Calculated properties

PBEsol+D3 predicts that Li2BeSiTe4 [P1] ((001) in-plane biaxial strain of +1.5%) (remark: doubtful) has a hole mass (harmonic mean over directions) of 0.623 m_e. optB88-vdW predicts that InAlPAs [P3m1] has a hole mass (harmonic mean over directions) of 0.137 m_e, a shear modulus (Hill average) of 33.35 GPa, a Young's modulus (Hill average) of 84.87 GPa, an elastic constant C11 of 108.8 GPa and an elastic constant C12 of 42.14 GPa. r²SCAN+D3(BJ) gives Al2TeS4 [C2/m] a hole mass (harmonic mean over directions) of 0.923 m_e, a shear modulus (Hill average) of 16.02 GPa, a Young's modulus (Hill average) of 38.68 GPa and a Poisson's ratio (Hill average) of 0.207. GLLB-SC predicts that ilmenite-type LiNbO3 (under uniaxial strain of +2.25% in the [1-100] direction) (remark: doubtful) has a hole mass (harmonic mean over directions) of 2.263 m_e. SCAN+rVV10 gives Li2Ti7Nb6O30 [P3] (under uniaxial strain of -3% in the [1-100] direction) (remark: doubtful) a hole mass (harmonic mean over directions) of 3.241 m_e. DFT-PBEsol predicts that Ga2TeSe2 [P1] (+2.4% biaxial strain in the (001) plane) has a hole mass (harmonic mean over directions) of 0.283 m_e, an energy relative to the unstrained cell of 5.807 meV/atom and a mean in-plane stress, positive in tension of 1.478 GPa. LAK predicts that a sheet of Sn2SeTe (+2% biaxial strain in its plane) (remark: doubtful: it relaxed to a cell whose proportions differ from the given one's by over 8%) has a hole mass (harmonic mean over directions) of 1.035 m_e, an energy relative to the unstrained cell of 3.812 meV/atom and a mean in-plane stress, positive in tension of 0.588 N/m. DFT-r2SCAN gives Al2Ga2S5Se [C2] a hole mass (harmonic mean over directions) of 0.649 m_e, a shear modulus (Hill average) of 43.09 GPa, a Young's modulus (Hill average) of 112.5 GPa, a Poisson's ratio (Hill average) of 0.305 and a longitudinal speed of sound in a polycrystal of 6.248 km/s. MVS predicts that ZnAl4As4S [R3m] has a hole mass (harmonic mean over directions) of 0.407 m_e. DFT (LDA) gives C24H15F6O8NS8 [P-1] (remark: doubtful) a hole mass (harmonic mean over directions) of 1.928 m_e. OFR2 predicts that Bi4SeSTe4 [Pm] has a hole mass (harmonic mean over directions) of 0.327 m_e. DFT-PBEsol predicts that Sr2V2O7 [Cmcm] (remark: doubtful) has a hole mass (harmonic mean over directions) of 1.650 m_e. r²SCAN+rVV10 predicts that C11H12FIN4O3 [P1] has a hole mass (harmonic mean over directions) of 2.389 m_e. r²SCAN+D4 gives alpha-CF4 (remark: doubtful) a hole mass (harmonic mean over directions) of 8.351 m_e. LAK predicts that AlO [Imm2] has a hole mass (harmonic mean over directions) of 1.423 m_e. DFT-PBEsol predicts that HfTiNi2Si2 [R3m] (remark: doubtful) has a hole mass (harmonic mean over directions) of 0.930 m_e. PBEsol+D3(BJ) gives C22H2F10O2S3 [P-1] (remark: doubtful) a hole mass (harmonic mean over directions) of 5.296 m_e. DFT-PBEsol gives RbLiHgTe2 [I-4m2] a hole mass (harmonic mean over directions) of 0.187 m_e, a shear modulus (Hill average) of 10.29 GPa, a Young's modulus (Hill average) of 26.56 GPa, an elastic constant C11 of 47.30 GPa and an elastic constant C12 of 7.24 GPa. DFT-PBEsol predicts that rhombohedral Ba2BiTaO6 (shear strain of +3.6% between the [1-100] and [0001] directions) (remark: doubtful) has a hole mass (harmonic mean over directions) of 0.416 m_e. BLYP gives Pb5S2SeTe2 [I4mm] a hole mass (harmonic mean over directions) of 0.299 m_e. DFT-HSE06 gives Cd2Pb2SSe2Te [Amm2] (remark: doubtful) a hole mass (harmonic mean over directions) of 0.664 m_e. DFT-PBEsol predicts that Zn4Cd6SeSTe8 [P1] ((001) in-plane biaxial strain of +0.5%) has a hole mass (harmonic mean over directions) of 0.161 m_e, an energy relative to the unstrained cell of 0.215 meV/atom and a mean in-plane stress, positive in tension of 0.315 GPa. DFT-r2SCAN predicts that orthorhombic BaSiO3 ((100) in-plane biaxial strain of -1.2%) has a hole mass (harmonic mean over directions) of 8.123 m_e, an energy relative to the unstrained cell of 1.958 meV/atom and a mean in-plane stress, positive in tension of -1.359 GPa. r²SCAN+D3(BJ) predicts that CdAl2O4 [R3m] has a hole mass (harmonic mean over directions) of 4.623 m_e.